* NdZn2Al2 (I4/mmm): DFT-r2SCAN modulus of rigidity 57 GPa, Young's modulus E 140 GPa
* Li3Mo2N4 (P-6m2): DFT-r2SCAN modulus of rigidity 93 GPa, Young's modulus E 230 GPa
* Hf3 Pt4 Sn4 Ti1 (P$\bar{4}$3m): DFT-r2SCAN modulus of rigidity 71 GPa, Young's modulus E 183 GPa
* Ti2TaRe3 (Cmmm): DFT-r2SCAN modulus of rigidity 112 GPa, Young's modulus E 294 GPa